According to transition-state theory on rev-vdW-DF2//r2SCAN+rVV10, the reaction O-H* + ZnEt2 → O-ZnEt* + C2H6 (ZnEt2 = diethylzinc) at a full inhibitor layer of aniline (bound by aniline + OH* → C6H6N* + H2O; 4.2 per nm²), less one molecule per cell, on a-HfO2 (6.7 OH/nm²) (A = 1.19 nm², P = 10 Pa) (remark: not checked against measurements; one patch of a glass that a learned potential made; with estimated vibrations) has a common logarithm of the net per-site reaction rate in s⁻¹ at 150 °C, competition from other reactions ignored of -2.4, a common logarithm of the net per-site reaction rate in s⁻¹ at 250 °C, competition from other reactions ignored of -2.2 and a common logarithm of the net per-site reaction rate in s⁻¹ at 350 °C, competition from other reactions ignored of -2.0.